Computed values

1. (10-11)-oriented ScCr$_{6}$Ge$_{6}$ surface (P6/mmm), 7.6 Å thin film: DFT (LDA) (remark: doubtful) spin polarisation in the vicinity of the Fermi level -0.69 %, maximum site-projected spin moment 2.329 μB
2. Cu$_{3}$Nb$_{2}$O$_{8}$ (P-1), $\mathrm{Ce_{Nb}}$, site fraction 1/4: DFT-PBEsol (remark: not the ground state; doubtful) spin polarisation in the vicinity of the Fermi level -4.81 %, net magnetic moment of the simulation cell (spin only) 2.618 μB
3. ErCrO3 (Pnma): DFT-PBEsol (remark: doubtful: differences from other cells or methods may come from unequal k-meshes, smearings or other settings) spin polarisation in the vicinity of the Fermi level -41.93 %
4. RuI3 (P63/mcm), Mn substituting for Ru, 1 in 6: r2SCAN+rVV10 (remark: doubtful) spin polarisation in the vicinity of the Fermi level 38.54 %, net magnetic moment of the simulation cell (spin only) 1.027 μB
5. (11-20)-oriented Ru$_{4}$RhNi surface (P3m1), 5.3 Å thin film: r2SCAN+rVV10 (remark: doubtful) spin polarisation in the vicinity of the Fermi level 1.07 %, maximum site-projected spin moment 1.390 μB
6. (10-11)-oriented FeNi$_{6}$ surface (R-3), 4.1 Å thin film: DFT-r2SCAN (remark: doubtful) spin polarisation in the vicinity of the Fermi level -73.51 %
7. MgCu$_{4}$Bi (F-43m), $\mathrm{Mn_{Cu}}$, site fraction 1/16: DFT (LDA) spin polarisation in the vicinity of the Fermi level -11.41 %, net magnetic moment of the simulation cell (spin only) 3.618 μB, maximum site-projected spin moment 3.371 μB
8. MnNiS$_{4}$ (C2/m), 2D sheet, 2 layers thick: DFT (LDA) (remark: doubtful) spin polarisation in the vicinity of the Fermi level -11.41 %
9. ScPdNi$_{2}$ (P4/mmm), $\mathrm{Cu_{Pd}}$, site fraction 1/8: DFT-PBEsol (remark: doubtful: the average over energy may be far from the value at the Fermi level itself, and can even change the other way) spin polarisation in the vicinity of the Fermi level -17.22 %
10. Ti$_{2}$FeRh$_{5}$B$_{2}$ (P4/mbm), $\mathrm{V_{Rh}}$[0] (4-fold site), 40-atom supercell: DFT-PBEsol (remark: doubtful) spin polarisation in the vicinity of the Fermi level -28.28 %, net magnetic moment of the simulation cell (spin only) 15.67 μB
11. (001)-oriented CoCr$_{2}$Se$_{4}$ surface (C2/m), 5.4 Å thin film: DFT-r2SCAN (remark: doubtful: the cells may differ in a second way, such as a distortion that only some of them made, so their differences needn't come from the stated change) spin polarisation in the vicinity of the Fermi level 63.54 %, maximum site-projected spin moment 3.019 μB
12. (110)-oriented Ti$_{3}$CrRu$_{4}$ surface (P4/mmm), 6.4 Å thin film: DFT-r2SCAN (remark: doubtful) spin polarisation in the vicinity of the Fermi level 14.05 %
13. (0001)-oriented Co$_{3}$Pd surface (P6$_{3}$/mmc), 8.2 Å thin film: DFT-PBEsol (remark: doubtful) spin polarisation in the vicinity of the Fermi level -61.51 %
14. EuHg (Pm-3m), $\mathrm{Hg_{Eu}}$[0], 32-atom supercell: DFT-PBEsol spin polarisation in the vicinity of the Fermi level 79.40 %, net magnetic moment of the simulation cell (spin only) 105.6 μB, maximum site-projected spin moment 6.861 μB
15. Cu$_{2}$Ti$_{3}$CrS$_{8}$ (R-3m), $\mathrm{N_{S}}$ (next to 1 Cu and 3 Ti), site fraction 1/16: DFT-HSE06 (remark: not the ground state; doubtful) spin polarisation in the vicinity of the Fermi level -60.20 %, net magnetic moment of the simulation cell (spin only) 5 μB
16. (11-20)-oriented FeCo$_{7}$ surface (P-6m2), 3.7 Å thin film: DFT-r2SCAN spin polarisation in the vicinity of the Fermi level -66.13 %, maximum site-projected spin moment 3.182 μB
17. D019 MoCo$_{3}$ (P6$_{3}$/mmc), $\mathrm{Ni_{Mo}}$, site fraction 1/6: TM spin polarisation in the vicinity of the Fermi level -18.04 %, net magnetic moment of the simulation cell (spin only) 12.38 μB, maximum site-projected spin moment 0.986 μB
18. Ti$_{3}$CoS$_{6}$ (R-3), $\mathrm{V_{Ti}}$[0] (site 1 of 2), 30-atom supercell: DFT-r2SCAN (remark: doubtful) spin polarisation in the vicinity of the Fermi level 3.92 %, net magnetic moment of the simulation cell (spin only) 2.191 μB
19. MnNiSn (F-43m), (110) surface, 8.2 Å film: DFT-HSE06 (remark: doubtful) spin polarisation in the vicinity of the Fermi level 5.66 %
20. (110)-oriented CoCu$_{2}$Al$_{2}$ surface (I4mm), 6.3 Å thin film: DFT-r2SCAN (remark: doubtful) spin polarisation in the vicinity of the Fermi level -11.91 %
21. Ti$_{5}$VN$_{3}$ (Cmmm), $\mathrm{Cr_{V}}$, site fraction 1/4: DFT-r2SCAN spin polarisation in the vicinity of the Fermi level 3.84 %
22. (11-20)-oriented AgMnSe$_{2}$ surface (P-3m1), 3.8 Å thin film: DFT-r2SCAN spin polarisation in the vicinity of the Fermi level 93.13 %, maximum site-projected spin moment 4.041 μB
23. (110)-oriented Fe$_{3}$Pt$_{2}$Ni$_{5}$ surface (P4/mmm), 3.7 Å thin film: DFT-r2SCAN spin polarisation in the vicinity of the Fermi level -67.74 %, maximum site-projected spin moment 3.396 μB
24. Ba$_{3}$Fe$_{2}$O$_{8}$ (R-3m): WC spin polarisation in the vicinity of the Fermi level 58.91 %, maximum site-projected spin moment 2.215 μB
25. (100)-oriented dicobalt germanide surface (Pnma), 4.9 Å thin film: DFT-PBEsol (remark: doubtful) spin polarisation in the vicinity of the Fermi level -56.89 %
26. neptunium dodecaboride (Fm-3m): DFT-PBEsol spin polarisation in the vicinity of the Fermi level 48.32 %, maximum site-projected spin moment 2.675 μB
27. TiTaV$_{2}$O$_{6}$ (R3): rMS-RPBEl spin polarisation in the vicinity of the Fermi level -11.45 %, maximum site-projected spin moment 2.400 μB
28. Ni$_{3}$Cu$_{4}$ (I4/mmm), $\mathrm{V_{Cu}}$[0] (site 2 of 2), 35-atom supercell: r2SCAN+rVV10 (remark: doubtful) spin polarisation in the vicinity of the Fermi level -43.13 %, net magnetic moment of the simulation cell (spin only) 7.329 μB
29. CrPt$_{4}$Cu$_{3}$ (C2/m), $\mathrm{Ni_{Cu}}$ (next to 4 Cr and 8 Pt), site fraction 1/12: DFT-HSE06 (remark: doubtful: the average over energy may be far from the value at the Fermi level itself, and can even change the other way) spin polarisation in the vicinity of the Fermi level 8.40 %
30. (001)-oriented Ca$_{2}$RhF$_{8}$ surface (C2/m), 12.7 Å thin film: DFT-PBEsol (remark: doubtful: two programs disagree under PBEsol) spin polarisation in the vicinity of the Fermi level -97.96 %
31. (001)-oriented iron diantimonide surface (Pnnm), 4.7 Å thin film: DFT-PBEsol spin polarisation in the vicinity of the Fermi level -47.47 %, maximum site-projected spin moment 1.937 μB
32. Y$_{2}$FeAl$_{5}$Ga (I4mm): DFT-r2SCAN (remark: doubtful) spin polarisation in the vicinity of the Fermi level -32.20 %, G$_{VRH}$ 34.75 GPa, aggregate Young's modulus Y (VRH) 91.90 GPa, highest Gamma-point phonon wavenumber of the calculated cell 355.3 cm⁻¹, maximum site-projected spin moment 2.183 μB, orbital magnetic moment of the most magnetic element 0.051 μB